First-principles data

beta-Si3N4 (space group P63/m), Sb on N's site, charge -1, spin 1/2, on the N site with 3 Si at a mean 1.74 Å, about Cs symmetry, nucleus: Si with 3 N at 1.76 to 1.83 Å and 1 Sb at 2.36 Å, with the most spin
functional: hybrid DFT (HSE06)
remark: this charge is never the stable one; the isotropic part lacks core polarization
²⁹Si isotropic hf coupling (Axx + Ayy + Azz)/3: -473 MHz
axial spin-dipolar term b of the ²⁹Si A-tensor (A∥ = a_iso + 2b): -31.4 MHz

diamond cubic elemental silicon (space group Fd3̄m), (Al_Si–Coᵢ) defect complex, charge 0, spin 1, about C3v symmetry, nucleus: Si with 4 Si at 2.35 to 2.36 Å, 4.48 Å from the atom with the most spin, mean of 6 alike
functional: DD-PBE0 on HSE06 geometries
remark: the isotropic part lacks core polarization
²⁹Si isotropic hf coupling (Axx + Ayy + Azz)/3: -5.26 MHz
axial spin-dipolar term b of the ²⁹Si A-tensor (A∥ = a_iso + 2b): -0.77 MHz

4H-SiC (space group P63mc), Mn on Si's site, 4H polytype, charge 0, spin 3/2, on the hexagonal site of Si, about C3v symmetry, nucleus: Si with 4 C at 1.88 to 1.89 Å, 3.09 Å from the atom with the most spin, mean of 6 alike
functional: r2SCAN on HSE06 geometries
remark: may be spin-contaminated; the isotropic part lacks core polarization
²⁹Si isotropic hf coupling (Axx + Ayy + Azz)/3: -10.8 MHz
axial spin-dipolar term b of the ²⁹Si A-tensor (A∥ = a_iso + 2b): -0.76 MHz

low quartz (silicon dioxide), (C_O–P_Si) defect complex, charge +1, spin 1, about C1 symmetry, nucleus: Si with 3 O at 1.60 to 1.61 Å and 1 C at 1.82 Å, 1.82 Å from the atom with the most spin
functional: hybrid DFT (HSE06)
remark: the isotropic part lacks core polarization
²⁹Si isotropic hf coupling (Axx + Ayy + Azz)/3: 29.7 MHz
axial spin-dipolar term b of the ²⁹Si A-tensor (A∥ = a_iso + 2b): 1.34 MHz